Q: What does r²SCAN+U give for Mg5NiO6 in Amm2?
A: The shear modulus is 50 GPa and the Young's modulus is 133 GPa.

Q: What does r²SCAN give for Hf2Nb3Al2Si2 in Pnma?
A: The density is 8.00 g/cm³, the energy above competing phases is 34 meV/atom, the cohesive energy is 6.03 eV/atom and the states at Fermi level is 0.31 per eV per atom.

Task: estimate the r²SCAN+rVV10 result for CsSbH2 in Amm2.
Answer: energy of formation -0.21 eV/atom

Q: What does r²SCAN+U give for a (001)-oriented FeReO5 surface in P4/n?
A: The ionization energy is 8.30 eV.

Q: What does r²SCAN give for Ni2AlB2 in Cmmm?
A: The density is 6.03 g/cm³, the energy above competing phases is 140 meV/atom, the cohesive energy is 5.29 eV/atom and the states at Fermi level is 0.22 per eV per atom.

Task: estimate the RPA, on RPBE's structures result for the (0001) surface of Ni2GeSi3 in R3m (sites: 2).
Answer: adsorption energy of CO in the RPA 0.11 eV

In experiments on ZrC (Fm-3m), the density is 6.5 g/cm³ (rocksalt, 298 K) and the cohesive energy is 7.93 eV per atom (NaCl type).
Task: estimate the r²SCAN result for rock-salt ZrC in Fm-3m.
Answer: density 6.56 g/cm³, cohesive energy 7.65 eV/atom and states at Fermi level 0.129 per eV per atom

Q: What does r²SCAN give for Nb5P4 in I4/m?
A: The energy of formation is -0.87 eV/atom.